Simulation summary

1. HfBaO₂S in P4/mmm, #123: DFT (r2SCAN) density 7.029 g/cc, average nearest-neighbour interatomic distance 2.366 Å, a-axis lattice constant 4.216 Å, c-axis lattice parameter 5.050 Å, ⟨d⟩ from the Ba site to its 12 NNs 3.186 Å
2. bct Sn in I4/mmm, started as I4/mmm: DFT-PBE (remark: doubtful) average band velocity magnitude at E_F 14.84 10⁵ m/s
3. Pb₃SeTe₂ in P3̄m1, #164: DFT-PBEsol G_Hill 28.02 GPa, polycrystalline Young's modulus (Hill) 70.29 GPa, C11 83.85 GPa, C12 22.60 GPa, C13 37.17 GPa
4. CdCs₂Se₂O₆ in R3̄m, #166, biaxially strained by -0.75% in the (101̄0) plane: DFT (LDA) directional harmonic mean hole mass ⟨1/m_h*⟩⁻¹ 1.711 m0, energy difference ΔE with respect to the unstrained lattice 0.701 meV atom⁻¹, average in-plane stress (tensile positive) -0.683 GPa
5. zinc blende NbN in F4̄3m, #216: revPBE N(E) within ~0.2 eV of E_F 0.673 states/eV per atom
6. β-Pb₃P₂O₈ in R3̄m, #166: DFT (LDA) calculated bandgap 3.36 eV
7. MoTa₄S₈ in P3̄m1, #164: DFT (r2SCAN) calculated bandgap 0.00 eV
8. SiC in Imm2: GFN1-xTB (tight binding) G_Hill 66.76 GPa, polycrystalline Young's modulus (Hill) 178.6 GPa, ν_VRH 0.337, longitudinal wave speed c_L in a polycrystal 9.697 km s⁻¹, speed of sound (shear waves, polycrystal) 4.803 km s⁻¹, elastic Debye temperature θ_D 711.0 K; vs experiment: SiC (phase not stated): Young's modulus = 480 GPa (whisker), longitudinal speed of sound = 12.2 km/s (ceramic, average over several tests, plate impact tests), transverse speed of sound = 7485 m/s (ceramic), Debye temperature = 1200 K (298 K); SiC (α, P63mc): shear modulus = 179 GPa, Poisson's ratio = 0.19 (ceramic)